{"compound": "Mg2Zn2Si4P3N5", "space_group": "P1", "system": "-1% uniaxial strain along [100]", "method": "PET-OMat-S (machine-learned potential)", "strain energy [meV per atom]": 1.079, "longitudinal stress in uniaxial tension (+) or compression (−) [GPa]": -2.405}
{"compound": "chalcopyrite copper gallium sulfide", "system": "-1.2% biaxial strain in the (100) plane", "method": "DFT (PBEsol)", "strain energy [meV per atom]": 1.807, "mean in-plane stress (negative in compression) [GPa]": -1.246}
{"compound": "SnGe", "space_group": "I212121", "system": "-2.4% biaxial strain in the (001) plane", "method": "PET-OMat-S (machine-learned potential)", "strain energy [meV per atom]": 8.302, "mean in-plane stress (negative in compression) [GPa]": -1.890}
{"compound": "Co2CrFe3O8", "space_group": "R-3m", "system": "-0.75% biaxial strain in the (0001) plane", "method": "MACE-MPA-0 (machine-learned potential)", "strain energy [meV per atom]": 1.131, "mean in-plane stress (negative in compression) [GPa]": -2.139}